Calculated properties

formula	space group	system	theory	remark	specific surface energy [J/m^2]
Ti₃MoN₂	C2/m	(110)-oriented surface, 11.3 Å film	PET-OMat-S (machine-learned potential)	-	2.14
tetragonal BaO2	I4/mmm	(100) surface, 15.1 Å film	PET-OMat-S (machine-learned potential)	-	0.82
Ca3Mg4	P63/m	(0001) surface, 10.9 Å film	r²SCAN	-	0.57
cubic Rb₃Bi	Fm3̄m	(110)-oriented surface, 15.8 Å film	AM05	-	0.27
La₂WMoC₃	Cm	(010)-oriented surface, 8.5 Å film	HSE	doubtful: it includes the strain energy of another functional's geometry	1.63
K₂HSBr	P2₁/m	(010)-oriented surface, 12.0 Å film	MACE-MPA-0 (machine-learned potential)	-	0.25
La₃Pd₂NiSn₃	P6̄2m	(101̄0)-oriented surface, 6.6 Å film	r2SCAN+rVV10	-	1.32
V₂WCr₃	Cmmm	(100)-oriented surface, 6.2 Å film	GGA-PBEsol	-	3.49
Cd₂ZnTe₃	C2	(100)-oriented surface, 6.7 Å film	GAM	doubtful: it includes the strain energy of another functional's geometry	0.20
ZrTi₂GeO₈	Cmm2	(010)-oriented surface, 9.9 Å film	HISS	doubtful: it includes the strain energy of another functional's geometry	1.08
V4AuAsN2	P-6m2	(11-20) surface, 4.5 Å film	r2SCAN+SOC	doubtful: it includes the strain energy of another functional's geometry	1.77
Y₆Al₂O	Fm3̄m	(111)-oriented surface, 5.5 Å film	GGA-PBEsol	-	1.17